Simulation summary

Calculations on gaseous SeH(NH2)⁻ (doublet, in loosely held pieces, anion of: amidohydridoselenium) with ωB97X-D3(BJ) yield a Hirshfeld charge q(Se) of -0.81 e and a Hirshfeld N_α − N_β for the Se atom of 0.00.
Calculations on gaseous Se(NCO)2⁻ (doublet, anion of: bis(isocyanato)selenium) with ωB97X-D3(BJ) yield a Hirshfeld charge q(Se) of 0.04 e, a Hirshfeld charge on each isocyanato ligand of -0.52 e, a Hirshfeld N_α − N_β for the Se atom of 0.73 and a Hirshfeld spin population on each isocyanato ligand of 0.14.
With ωB97X-D3(BJ), we obtain for gaseous SeHMe⁻ (doublet, in loosely held pieces, anion of: hydrido(methyl)selenium) (remark: the ion is at best metastable) a Hirshfeld charge q(Se) of -0.78 e and a Hirshfeld N_α − N_β for the Se atom of 0.10.
Calculations on gaseous SeH(CF3) (name: hydrido(trifluoromethyl)selenium) with ωB97X-D3(BJ) yield a Hirshfeld charge q(Se) of 0.01 e, a Hirshfeld charge q(H) of 0.06 e and a Hirshfeld charge on the CF₃ group of -0.07 e.
With ωB97X-D3(BJ), we obtain for gaseous SeHBr⁻ (doublet, anion of: bromohydridoselenium) a Hirshfeld charge q(Se) of -0.39 e, a Hirshfeld charge q(H) of 0.00 e, a Hirshfeld charge q(Br) of -0.61 e, a Hirshfeld N_α − N_β for the Se atom of 0.65, a Hirshfeld N_α − N_β for the H atom of 0.01 and a Hirshfeld N_α − N_β for the Br atom of 0.34.
Calculations on gaseous SeCl3⁻ (singlet, anion of: selenium trichloride) with ωB97X-D3(BJ) yield a Hirshfeld charge q(Se) of 0.08 e, a Hirshfeld q_min(Cl) of -0.45 e and a most positive chlorine Hirshfeld atomic charge of -0.18 e.
With ωB97X-D3(BJ), we obtain for gaseous SeMe(SiH3) (name: methyl(silyl)selenium) a Hirshfeld charge q(Se) of -0.08 e, a methyl ligand charge (Hirshfeld) of 0.03 e and a silyl group charge (Hirshfeld) of 0.05 e.
With ωB97X-D3(BJ), we obtain for gaseous SeO(OH)2 (name: dihydroxooxoselenium) a Hirshfeld charge q(Se) of 0.59 e, a net Hirshfeld charge on the single-atom oxygen ligand of the central selenium of -0.41 e and a Hirshfeld partial charge of each hydroxide ligand of -0.09 e.
With ωB97X-D3(BJ), we obtain for gaseous SeCl(NCO) (name: chloro(isocyanato)selenium) a Hirshfeld charge q(Se) of 0.24 e, a Hirshfeld charge q(Cl) of -0.08 e and a Hirshfeld charge on the isocyanato ligand of -0.17 e.
Calculations on gaseous Se(SiMe3)Cl (name: chloro(trimethylsilyl)selenium) with ωB97X-D3(BJ) yield a Hirshfeld charge q(Se) of -0.03 e, a Hirshfeld charge on the trimethylsilyl ligand of 0.14 e and a Hirshfeld charge q(Cl) of -0.10 e.
With ωB97X-D3(BJ), we obtain for gaseous Se(OH)2 (name: dihydroxoselenium) a Hirshfeld charge q(Se) of 0.20 e and a Hirshfeld partial charge of each hydroxide ligand of -0.10 e.
With ωB97X-D3(BJ), we obtain for gaseous Se(NMe2)(OH)⁻ (doublet, anion of: (dimethylamido)(hydroxo)selenium) a Hirshfeld charge q(Se) of -0.19 e, a Hirshfeld charge on the NMe2 ligand of -0.38 e, a Hirshfeld charge on the hydroxyl group of -0.43 e, a Hirshfeld N_α − N_β for the Se atom of 0.55, a Hirshfeld spin population of the NMe2 group of 0.24 and an unpaired spin population on the hydroxyl ligand from Hirshfeld analysis of 0.21.
Calculations on gaseous SeH(vinyl)⁻ (doublet, anion of: hydrido(vinyl)selenium) with ωB97X-D3(BJ) (remark: the ion is at best metastable) yield a Hirshfeld charge q(Se) of -0.57 e, a net Hirshfeld charge on the single-atom hydrogen ligand of the central selenium of -0.01 e, a Hirshfeld partial charge on the CH=CH2 group of -0.42 e, a Hirshfeld N_α − N_β for the Se atom of 0.41, an unpaired spin population on the terminal H of the central Se from Hirshfeld analysis of 0.01 and a Hirshfeld α − β electron population of the CH=CH₂ ligand of 0.58.
Calculations on gaseous H2Se (name: hydrogen selenide) with ωB97X-D3(BJ) yield a Hirshfeld charge q(Se) of -0.09 e and a net charge on each H atom from Hirshfeld population analysis of 0.04 e.
With ωB97X-D3(BJ), we obtain for gaseous SeEtCl (name: chloro(ethyl)selenium) a Hirshfeld charge q(Se) of 0.09 e, a Hirshfeld (stockholder) charge of the coordinated ethyl group of 0.02 e and a Hirshfeld charge q(Cl) of -0.11 e.
With ωB97X-D3(BJ), we obtain for gaseous Se(OEt)⁻ (singlet, anion of: ethoxoselenium) a Hirshfeld charge q(Se) of -0.61 e and a Hirshfeld partial charge of the ethoxo group of -0.39 e.